harmonic transition-state theory on rev-vdW-DF2 gives the reaction AlH(CH3)2* → AlH(CH3)* + CH3* on Al-terminated RuAl(100) precovered with 3.1 (Cp) per nm² (1.61 nm² cell) (remark: this method missed its lab check on clean surfaces' barriers; no saddle, and the path may rise further) a common logarithm of the rate constant of the back reaction in s⁻¹ per site, at 300 °C and unit coverages of 6.9. harmonic transition-state theory on RPBE//rev-vdW-DF2 gives the TiSi2(111) surface reaction Si3H8* → SiH3SiHSiH3* + H* (C54 structure, Si-terminated slab, 5.9 at./nm² of preadsorbed I) (1.36 nm² cell) (remark: the surface itself rearranges; the layer rearranges into a higher form than its reference, and a lower one may exist; the layer has a lower arrangement that the search missed) a common logarithm of the rate constant of the back reaction in s⁻¹ per site, at 300 °C and unit coverages of 9.5.